rhombohedral Ni3C, substitutional oxygen impurity at the carbon site, 1 of 8 replaced; DFT-r2SCAN; substitution energy -0.65 eV
BaTiO3 in C2221, Rb substituting for Ba (site 2 of 2), 1 in 6; MACE-MPA-0 (machine-learned potential); substitution energy 3.66 eV
CuRh2Ge in Fm-3m, no. 225, substitutional ruthenium impurity at the rhodium site, 1 of 16 replaced; DFT-PBEsol (remark: doubtful); substitution energy 0.72 eV
stannite-type ZnCu2GeTe4, substitutional rhenium impurity at the germanium site, 1 of 5 replaced; DFT-PBEsol; substitution energy 2.72 eV
Sr4GaSi3 in Pmm2, Ge substituting for Si (site 1 of 3), 1 in 12; DFT-PBEsol; substitution energy -0.29 eV
A15 W, lanthanum at a substitutional site (14-fold site), 1 of 32 replaced; optB88-vdW (remark: doubtful: it includes the strain energy of another functional's geometry); substitution energy 4.92 eV
SiO2 in P1, Br substituting for O (site 3 of 8), 1 in 32; DFT (LDA) (remark: doubtful: it includes the strain energy of another functional's geometry); substitution energy 5.60 eV
6R-TaSe2, substitutional rhenium impurity at the tantalum site (site 2 of 2), 1 of 8 replaced; DFT-HSE06 (remark: doubtful: it includes the strain energy of another functional's geometry); substitution energy 0.89 eV
SnW2S4Se2 in P1, no. 1, substitutional tellurium impurity at the sulfur site (site 4 of 4), 1 of 16 replaced; r2SCAN+rVV10; substitution energy 0.93 eV
Cu4ZrMg3 in R-3m, no. 166, substitutional titanium impurity at the zirconium site, 1 of 4 replaced; r2SCAN+SOC (remark: doubtful: it includes the strain energy of another functional's geometry); substitution energy 0.27 eV
Lu2C3N6 in R32, no. 155, substitutional phosphorus impurity at the nitrogen site, 1 of 24 replaced; MACE-MPA-0 (machine-learned potential); substitution energy 2.54 eV
CsCl-type GaCo, substitutional cadmium impurity at the gallium site, 1 of 16 replaced; DFT-PBEsol; substitution energy 1.48 eV
Hf3Te2 in I4/mmm, no. 139, substitutional potassium impurity at the hafnium site (13-fold site), 1 of 15 replaced; MACE-MPA-0 (machine-learned potential) (remark: doubtful: it includes the strain energy of another functional's geometry); substitution energy 2.62 eV
rock-salt TaC in Fm-3m, Y substituting for Ta, 1 in 16; DFT-r2SCAN (remark: doubtful); substitution energy 0.72 eV
GaZn4Au3La2 in P-4m2, no. 115, substitutional indium impurity at the zinc site (site 1 of 3), 1 of 16 replaced; DFT-HSE06; substitution energy -0.19 eV
M-type GdTaO4 in C2/c, Hf substituting for Gd, 1 in 4; DFT-r2SCAN; substitution energy 2.22 eV